Calculated properties

| Compound | Space group | Case | Functional | Remark | log₁₀[D(100 °C)/(m² s⁻¹)] | log₁₀[D(400 °C)/(m² s⁻¹)] | log₁₀[D(800 °C)/(m² s⁻¹)] | Activation energy for diffusion from the Arrhenius slope at 400 °C [eV] | Base-10 logarithm of the Arrhenius prefactor for diffusion in m²/s at 400 °C |
|---|---|---|---|---|---|---|---|---|---|
| IrSi | Pnma | nitrogen interstitial migration, along the [010] axis of maximum diffusivity | r²SCAN+rVV10 + harmonic transition-state theory on rescaled r²SCAN geometries and vibrations | not checked against measurements; reaching this path from the most stable site may cost more | -22.7 | -15.4 | -12.0 | 1.22 | -6.3 |
| ZrN | Fm-3m | hydrogen interstitial migration, excl. tunneling effects | r²SCAN + harmonic transition-state theory | not checked against measurements | -24.1 | -15.8 | -12.0 | 1.38 | -5.5 |
| Rh | Fm-3m | fluorine interstitial migration | r²SCAN+rVV10 + harmonic transition-state theory on rescaled r²SCAN geometries and vibrations | not checked against measurements; most of the impurity would be trapped at vacancies, so a measured diffusivity would be lower | -20.7 | -14.5 | -11.6 | 1.03 | -6.8 |
| ZrC | Fm-3m | hydrogen interstitial migration, excl. tunneling effects | r²SCAN + harmonic transition-state theory | not checked against measurements; most of the impurity would be trapped at vacancies, so a measured diffusivity would be lower | -15.5 | -11.7 | -9.9 | 0.65 | -6.9 |